HSE06 on r2SCAN geometries gives an In atom (bonded to 6 O; 3.50 Å from the defect) at an O vacancy holding one H (charge -1; as H on metal; the missing O was bonded to 3 In; nearest metals In at 1.7 Å, In at 2.3 Å, In at 2.5 Å, In at 3.0 Å and In at 3.0 Å) in a-InZnO (In:Zn = 2:1) (remark: such values missed their lab check, which had only other elements; a learned potential made the glass; the structure isn't a minimum in HSE06; it may ionize in a larger cell; metals trap two of the electrons, and in HSE06 such forms are almost never as stable as charge +1; the sign means little, as η is near 1) a ¹¹⁵In quadrupolar coupling constant C_Q of -251 MHz.

ωB97M-V/SMD//B3LYP-D4 predicts that the second transition state in the aqueous cleavage of the Si-Br bond of Si(SiH3)3-Br (a cluster model of silicon after a halogen's etch) by acid hydrolysis with H3O⁺ (6 further explicit waters, etchant at 1 mol/L, associative path; at this point: Si-Br breaks and H transfer) has a Wiberg bond index of the Si–Br bond to the leaving group of 0.22, an intrinsic atomic orbital partial charge on the central silicon atom of 0.36 e and an IAO partial charge of the leaving bromine atom of -0.71 e.

HSE06 gives V_Si near the interface of HfO2 over SiO2 on Si0.75Ge0.25(001) biaxially strained to Si (3.1 Å into the Si0.75Ge0.25 from interface 4, the lower (001) face of Si0.75Ge0.25 against SiO2, site bonded to 2 Ge + 2 Si) (remark: one site in one model) a net spin moment, q = 0 of 0.00 Bohr magnetons and a closest Si–Si distance across the vacancy at charge 0 of 2.92 angstrom.

ωB97M-V//r2SCAN+rVV10 gives the reaction O-H* + AlMe3 → O-AlMe2* + CH4 (first ligand exchange) on hydroxylated monoclinic HfO2(-111), with 2.3 terminal OH, 2.3 bridging OH and 2.3 H2O per nm² (1.31 nm² cell) (remark: not checked against measurements) a ΔE_rxn from the separated reactants to the separated products of -3.06 eV, an energy change from the separated reactants to the separated products, at the energetically preferred site found of -3.28 eV, an energy of reaction from isolated reactants to adsorbed products, before any product desorbs of -3.37 eV and an energy required to desorb the gaseous product of 0.31 eV.

HSE06 gives a complex of a B-on-Si substitution and a Ti-on-Si substitution (BSi–TiSi) in beta-Si3N4 (energetically preferred configuration in each charge state) (remark: not checked against measurements) an Ω_rel at q = 0 of -0.4 Å3.

ωB97X-D3(BJ) gives gaseous La(NH2)(OiPr)2⁻ (doublet, anion of: amidodiisopropoxolanthanum) a distance between La and N of 2.356 angstrom, a center–ligand internuclear distance R(La–O) of 2.226 angstrom, a minimum bond angle θ(N–La–O) of 106 °, a max. bond angle N-La-O of 107 ° and an O–La–O angle of 109 °.

r2SCAN predicts that SiGe (F-43m) with 6.25% of the Ge atoms replaced by Mn (1.5×10²¹ cm⁻³) (periodically doped ordered alloy, neutral impurities, r2SCAN cell parameters from before doping, excluding SOC) (remark: not checked against measurements; its carriers are neither clearly free nor bound; the valence band edge is ill-defined) has an average energy of the majority-spin Mn d-derived valence-band level, referenced to the valence band maximum of -0.030 eV, a bottom of the majority-spin Mn d level in the valence band (above the valence band edge) of -0.25 eV, a maximum energy of the majority-spin Mn d level in the valence band, relative to the valence band maximum of 0.39 eV, a filling of the valence-band majority-spin Mn d level of 61 % and a share on Mn of the majority-spin Mn d level in the valence band of 32 %.

PBE0-D3(BJ)//ωB97X-D3(BJ) predicts that the gas-phase proton-transfer reaction Sn(CH3)4 + CH3SH → Sn(CH3S)(CH3)3 + CH4 (remark: the same calculation in ωB97M-V missed its lab check on activation energies) has an enthalpy of the singlet transition state relative to the separated reactants at 298 K of 139.4 kJ mol⁻¹.